Simulation summary

compound  space group  system  theory  formation energy with Fermi level in mid gap [eV]
β-indium monoselenide  -  S substitutional on Se, at the chemical potential limit most favorable to the defect  r²SCAN+rVV10 with HSE06 band edges  0.06
HgInAsSe  R3m, #160  F substitutional on Se, at the chemical potential limit most favorable to the defect  r²SCAN+rVV10 with HSE06 band edges  0.64